Computed values

compound & symmetry & system & functional & d_max from Lu to its first coordination shell [angstrom] & average transverse strain [%] \\
\hline
Lu₂SSe₂ & Immm, No. 71 & uniaxial [001] strain of -2% & r2SCAN meta-GGA & 2.797 & 0.291 \\
Lu2ScAlO6 & C2/m & +1.5% uniaxial strain along [010] & r2SCAN meta-GGA & 2.262 & -0.342 \\